crystal; system; method; remark; result
ruthenium thermal ALD on Ru(0001), precursor Ru(CO)5, second reactant HI, third reactant H2; doses: 10 Pa for 2 s then 100 Pa for 10 s then 100 Pa for 10 s, with 5 s purges; a mean-field microkinetic model on r2SCAN+rVV10//rev-vdW-DF2 (worse than guessing on published processes); "this model missed its lab check; the model has no sink for the precursor's carbon, so any that stays limits growth"; ALD window lower temperature limit, 50–400 °C scan 75 °C
hydroxylated monoclinic ZrO2(-111) with 4.5 bridging OH nm⁻²; MoO2Br2 adsorbed, cell footprint 1.33 nm²; transition-state theory on ωB97M-V//r2SCAN+rVV10; "not checked against measurements; includes a rearrangement of the surface; the adsorbed molecule has a nearly broken bond"; "Arrhenius activation energy for molecular desorption (250 °C) 2.66 eV; decadic logarithm of the molecular desorption rate constant in s⁻¹ at 150 °C -13.6; decadic logarithm of the molecular desorption rate constant in s⁻¹ at 250 °C -7.5; decadic logarithm of the molecular desorption rate constant in s⁻¹ at 350 °C -3.4; decadic logarithm of the molecular desorption rate constant in s⁻¹ at 450 °C -0.5"